| Compound | Space group | Theory | Result |
|---|---|---|---|
| Sc6Pt5Al | P2/m | r²SCAN | wavelength of the dip in reflectivity 400 nm; reflectance at the dip 28 % |
| Zr2Co2Zn intermetallic | P4/mbm | r²SCAN | electronic DOS at the Fermi energy 0.58 per eV per atom |
| C10H10MnN4O10 | P2_1/c | r2SCAN+rVV10 | magnetisation μ0M 0.18 T |
| BaIn6Bi4 intermetallic | P-6m2 | r2SCAN+rVV10 | ε2 at 3 eV excluding the intraband (Drude) term 19; ε2 at 5 eV excluding the intraband (Drude) term 3.5 |